Computed values

N in-diffusion at Al/Ni-terminated NiAl(110), θ_N = 5.7 nm⁻² (4 atoms/cell), least-bound adatom, IS: lowest on-surface minimum, FS: lowest subsurface minimum at depth ≤ 2.15 Å, rest of the adlayer still adsorbed by BEEF-vdW on rescaled rev-vdW-DF2 geometries (remark: not checked against measurements) => zero-point-exclusive overall barrier height 1.56 eV
C [Fd-3m], vacancy of C next to interstitial H, charge -2, Cs symmetry, local vibrational mode: the 2nd highest of 2, a bend or wag of H across its bond to C by r²SCAN (remark: may depend on the cell's size and k-points) => fraction of the mode's kinetic energy localized on the defect's H atom 0.76, mode KE fraction on one C (1.10 Å from defect H) 0.10, angle between ⟨110⟩ and the displacement of the defect H atom 0 °
β-SiC, carbon-site tin, q = +2, 2 unpaired spins, without phonon-carrier scattering by r2SCAN + T-matrix and Boltzmann transport (remark: this method missed its lab check on dopants that give free carriers; the defect's scattering is probably a little low; leaves out scattering by the defect's spin or reorientation; may not be converged in the phonon mesh; rough, as it's largely extrapolated to long waves; rough, as its electronic state depends on the k-points) => lattice thermal conductivity (LTC) with 1 × 10^21 defects/cm^3 at room temperature 47.1 W/m·K
ZrC [Fm-3m], zirconium-site antimony, chemical potentials bounded by the elemental phases or spontaneous vacancy formation, competing compounds not considered by r²SCAN (remark: not checked against measurements) => heat of solution of bulk antimony at the Zr-rich limit 5.63 eV, heat of solution of bulk antimony at the C-rich limit 4.48 eV
non-crystalline SiO2 bearing 4.1 surface OH groups per nm², reaction O-H* + O-PO(OMe)2* → (O)2PO(OMe)* + MeOH (later ligand exchange; following O-H* + PO(OMe)3 → O-PO(OMe)2* + MeOH; the grafted P is bonded to one O of the surface), cell area 1.45 nm² by RPBE//r2SCAN+rVV10 (remark: r2SCAN+rVV10 missed its lab check on barriers; one patch of a glass that a learned potential made) => activation energy 2.50 eV, backward activation energy from the adsorbed product complex 2.12 eV
wurtzite GaN, gallium-site indium adjacent to gallium-site boron, charge +1, spin 1/2, about C1 symmetry, nucleus: In with 4 N at 2.09 to 2.16 Å, part of the defect, 3.83 Å from the atom with the most spin by DD-PBE0 on HSE06 geometries (remark: the isotropic part lacks core polarization) => indium-115 isotropic HFC constant -3.13 MHz, b(¹¹⁵In) (A∥ = a + 2b) 0.31 MHz
amorphous indium gallium zinc oxide with an atomic ratio of In:Ga:Zn = 2:1:3, In atom (bonded to 5 O; 3.99 Å from the defect) at an O vacancy (charge +2; the missing O was bonded to 2 In and 2 Zn; nearest metals Zn at 1.8 Å, In at 2.6 Å, Zn at 2.6 Å, In at 2.7 Å and In at 3.4 Å) by LAK on r2SCAN geometries (remark: such values missed their lab check, which had only other elements; a learned potential made the glass; includes a lasting rearrangement of the glass) => ¹¹⁵In quadrupolar coupling constant C_Q 181 MHz
initially bare rutile SnO2(110), after replacing 0.8 O per nm² by 2 F each, reaction O(surface) + 2 HF(g) → 2 F(surface) + H2O(g), 1.29 nm² cell by RPBE//r2SCAN+rVV10 (remark: not checked against measurements; sensitive to the slab's thickness) => coverage-averaged reaction energy, 0 → this coverage -1.51 eV
amorphous In-Ga-Zn oxide (In:Ga:Zn = 1:2:1), Zn atom (bonded to 5 O at 1.93 to 2.48 Å), defect-free, quenched sample 6 by HSE06 on r2SCAN geometries (remark: such values missed their lab check; a learned potential made the glass) => ⁶⁷Zn quadrupole coupling constant (C_Q) -14.9 MHz
α-Al2O3 [R-3c], Te on O's site, net spin 1 μB at charge +5 and 0 μB at charge +4, in a metastable form at charge +4 by HISS (remark: it has rearranged away from the named sites; an unsure charge correction; this method missed its lab check) => trap level Et − Ev (+4/+5) 2.47 eV, trap depth Ec − Et (+4/+5) 6.98 eV
amorphous-phase AlF3, ligand transfer F* + B(CH3)3 → CH3* + BF(CH3)2, which hands CH3 to a top Al atom (originally bonded to 5 F), 1.39 nm² supercell by HSE06-D3(BJ)//r2SCAN+rVV10 (remark: not checked against measurements; one site of one small amorphous model) => binding energy of the reactant on the surface before reaction (negative if bound) -0.58 eV, energy change of reaction, separated reactants to products after desorption 0.25 eV, energy of the adsorbed product state with respect to the separated reactants -0.13 eV, E_des of the gaseous product 0.38 eV
protolytic elimination of HCl from MoO(NH2)3Cl + NH3 to form MoO(NH2)4 in the gas phase by collision-limit rate theory on ωB97M-V//ωB97X-D3(BJ) (remark: this method missed its lab check on rates; no saddle was found, and the real rate may be far lower) => log10 of an upper bound on the high-pressure-limit rate coefficient in cm³ molecule⁻¹ s⁻¹ at 100 °C -23.6, log10 of an upper bound on the high-pressure-limit rate coefficient in cm³ molecule⁻¹ s⁻¹ at 200 °C -20.6, log10 of an upper bound on the high-pressure-limit rate coefficient in cm³ molecule⁻¹ s⁻¹ at 300 °C -18.5, log10 of an upper bound on the high-pressure-limit rate coefficient in cm³ molecule⁻¹ s⁻¹ at 400 °C -17.1
beta-Si3N4, silicon-site hafnium adjacent to silicon-site hafnium, energetically preferred configuration in each charge state by HSE (remark: not checked against measurements) => minimum principal component of the elastic dipole tensor for q = 0 (positive = expansive) 27.8 eV, intermediate eigenvalue of the elastic dipole tensor in charge state 0 (positive for lattice expansion) 36.4 eV, elastic dipole tensor, max. principal value (q = 0, > 0 for expansion) 50.1 eV
AlN(10-10) with one NH2 on each surface Al atom and one H on each surface N atom, N atom (in C6H18N3Sn; bonded to 2 C and Sn; accepting an H bond from N) of the adsorbed product of the step N-H* + Sn(NMe2)4 → N-Sn(NMe2)3* + HNMe2, surface coverage 1.08 nm⁻² by PBEsol ΔSCF on r2SCAN+rVV10 geometries (remark: its lab check passed, but had no case like this; the product may have lower forms) => N 1s core-level binding energy (CLBE, from the surface's pre-adsorption vacuum level, aligned to one measured peak) 401.95 eV, ΔBE(N 1s) vs. the substrate peak 1.01 eV
wurtzite GaN co-doped with Mg (6.25% of cation sites) and W (2.08% of cation sites), 0 GPa, one Ga44Mg3WN48 quasirandom supercell, spatially uniform +P to −P switching through P6_3/mmc by r2SCAN+rVV10 => average displacement of the anions with respect to the cations 1.268 Å, effective charge of an anion over its travel -2.99 e
bixbyite In2O3 [Ia-3], Zn on In's site next to interstitial H, on the In site with 6 O neighbours at a mean 2.19 Å, net spin 1 μB at charge +1 and 0 μB at charge 0, in a metastable form at charge +1 by HISS (remark: such values missed their lab check) => vertical luminescence energy for conduction-band electron capture, initial defect charge +1 1.24 eV
monoclinic ZrO2 [P21/c], zirconium-site tantalum adjacent to zirconium-site lanthanum, charge +1, spin 1/2, about C1 symmetry, nucleus: Zr with 7 O at 2.01 to 2.71 Å, 2.71 Å from the atom with the most spin by DD-PBE0 on HSE06 geometries (remark: a lower, rearranged state exists) => site spin magnetisation (Voronoi-cell integration) -0.012 electrons
a-HfO2 (6.7 OH/nm²) with 3.3 HCl/nm² adsorbed, reaction HCl(g) → HCl(surface, split or whole), 1.20 nm² supercell by RPBE//r2SCAN+rVV10 (remark: not checked against measurements; a rebuilt layer, which a real surface needn't reach; one patch of a glass that a learned potential made) => average ΔE of reaction over the coverage range from 1.7 per nm² to the present coverage -0.25 eV
In2O3 (Ia-3) with P on 6.25% of the In sites (1.9×10²¹ cm⁻³), periodic array of neutral dopants, site beside 6 O, at the undoped r2SCAN lattice, site symmetry 2, no spin-orbit coupling by HSE06 on r2SCAN geometries (remark: not checked against measurements; the host is distorted throughout the cell; its carriers just fill a band of the ordered array, and might be free in a random alloy) => computed ⟨E⟩ − Ev of the impurity band in the bandgap 0.25 eV, computed lowest energy of the dopant-induced band in the gap, referenced to the top of the valence band 0.09 eV, computed energy above the VBM of the top of the impurity band in the bandgap 0.47 eV, in-gap impurity band filling 100 %, P contribution to the impurity band in the band gap 0.0 %, contribution of the atoms neighboring P to the in-gap impurity band 41 %
gas-phase dissociative ionization e⁻ + Zr(NMe2)(OH)2 → Zr(OH)2 + NMe2⁺ (rearranged) + 2 e⁻ by B2GP-PLYP-D3(BJ)//ωB97X-D3(BJ) (remark: not checked against measurements; a ground state's spin is unsure) => minimum energy thermochemically required for the reaction at 0 K 9.87 eV
amorphous Ga-Zn mixed oxide with a molar Ga-to-Zn ratio of 2:1, O atom (bonded to 3 Ga; 3.14 Å from the defect) at interstitial H (charge +1; as a hydroxyl; nearest metals Ga at 2.5 Å, Zn at 2.6 Å, Ga at 3.2 Å, Zn at 3.3 Å and Ga at 3.3 Å) by r²SCAN (remark: such values missed their lab check; a learned potential made the glass; includes a lasting rearrangement of the glass) => ¹⁷O NMR quadrupolar coupling parameter C_Q 5.93 MHz, EFG asymmetry parameter η 0.17
amorphous In-Zn mixed oxide with a molar In-to-Zn ratio of 1:5, nearest metal to an H on metal at an O vacancy holding one H (charge -1; with two electrons trapped on metals) by HSE06 ΔSCF on r2SCAN geometries (remark: not checked against measurements; a learned potential made the glass; most sites may ionize in a larger cell; some sites include a lasting rearrangement of the glass; most sites are probably less stable than at charge +1) => 1σ spread of the Zn 2p core-level binding-energy shift over 16 sites where that atom is Zn 0.29 eV
amorphous indium gallium zinc oxide with an atomic ratio of In:Ga:Zn = 2:1:1, O atom (bonded to 3 In and 1 Zn; to 4 In without the defect; 2.43 Å from the defect) at an O vacancy holding two H (charge 0; as two H on metals; the missing O was bonded to 3 In; nearest metals In at 1.9 Å, In at 2.1 Å, In at 2.3 Å, In at 3.1 Å and Ga at 3.4 Å) by r²SCAN (remark: not checked against measurements; a learned potential made the glass; with the core hole its sign may differ) => initial-state O 1s core-level binding energy shift relative to the O average in the defect-free film -0.16 eV, O 1s BE shift (initial state only, same atom, defective minus pristine) -0.46 eV
wet-etch step in which OH⁻(aq) breaks the Si-Si bond of Si(OH)3-Si(SiH3)(GeH3)2 (cluster model of SiGe), microsolvated by 3 extra waters, 1 mol/L etchant, associative route by r2SCAN-D4/SMD//B3LYP-D4 (remark: this method missed its lab check; in ωB97M-V/SMD it lies below a neighboring minimum, so is no barrier from that side) => free energy of the Si–Si cleavage transition state TS2 at 25 °C relative to the reactants at infinite separation 4.8 kJ/mol